Formula	System	Functional	Remark	Result
α-cristobalite SiO2(101) surface with 4.9 single silanol groups per nm²	C atom (in C3H9O4Si; bonded to 3 H and C) of the adsorbed product of the step O-SiHMe(OEt)* + O3 → O-SiH(OEt)(OOOMe)* (earlier: SiHMe(OEt)2 binds at O-H and loses OEt as EtOH), coverage 0.61 per nm²	r2SCAN ΔSCF on r2SCAN+rVV10 geometries	not checked against measurements; the product may have lower forms	core-level C 1s binding-energy shift (relative to C bonded to 3 H and C in gaseous SiHMe(OEt)2) -0.16 eV; initial-state part of the C 1s shift (relative to C bonded to 3 H and C in gaseous SiHMe(OEt)2) 0.53 eV; final-state (screening) part of the C 1s shift (relative to C bonded to 3 H and C in gaseous SiHMe(OEt)2) -0.69 eV
(-111)-oriented monoclinic HfO2 after surface hydroxylation (2.3 × 10¹⁴ terminal and 2.3 × 10¹⁴ bridging OH groups/cm²)	C atom (in C5H12CuSi; bonded to 3 H and Si; one of 3 alike) of the adsorbed product of the step O-H* + Cu(hfac)(vtms) → O-Cu(vtms)* + Hhfac (vtms = vinyltrimethylsilane), coverage 0.76 per nm²	r2SCAN ΔSCF on r2SCAN+rVV10 geometries	not checked against measurements; the product may have lower forms	core-level C 1s binding-energy shift (relative to C bonded to 3 H and Si in gaseous Cu(hfac)(vtms)) -0.44 eV; initial-state part of the C 1s shift (relative to C bonded to 3 H and Si in gaseous Cu(hfac)(vtms)) 0.26 eV; final-state (screening) part of the C 1s shift (relative to C bonded to 3 H and Si in gaseous Cu(hfac)(vtms)) -0.70 eV